clean Ge(100)-p(2×2) with buckled dimers, As atom (bonded to 3 H, and to Ge of the surface) of intact adsorbed AsH3, coverage 0.78 per nm² | r2SCAN on r2SCAN+rVV10 geometries (remark: at best metastable, as a reacted form is lower) | Bader charge of As (ground state) 0.71 e | Bader charge of As (with the core hole, counting its charge) 0.41 e | adsorbate's gain of Bader electrons with the core hole (which overstates the charge transfer) 0.50